Computed values

| formula | symmetry | theory | result |
|---|---|---|---|
| Ti2SiO6 | C2 | HSE | magnetization M 0.00 μ_B/atom |
| RbHgP | P6_3/mmc | HSEsol | formation energy per atom -0.34 eV per atom |